Calculated properties

| Crystal | Case | Theory | Remark | Areal density of contacts from the film's O to the electrode's Ti [per nm²] | Shortest length of contacts from the film's O to the electrode's Ti [Å] | Mean length of contacts from the film's O to the electrode's Ti [Å] | Areal density of contacts from the film's Hf to the electrode's Ti [per nm²] | Shortest length of contacts from the film's Hf to the electrode's Ti [Å] | Mean length of contacts from the film's Hf to the electrode's Ti [Å] |
|---|---|---|---|---|---|---|---|---|---|
| (001)-oriented polar orthorhombic Hf0.5Zr0.5O2 (space group Pca2_1) between short-circuited titanium-terminated TiN(111) electrodes | 8 cation planes thick, ordered alloy, at -2% biaxial strain, rock-salt TiN strained to fit the film, abrupt single-domain model, polarization counted from cubic fluorite, at the interface that the polarization points away from | r2SCAN+rVV10 | not checked against measurements | 23.7 | 2.07 | 2.15 | 11.8 | 2.92 | 3.32 |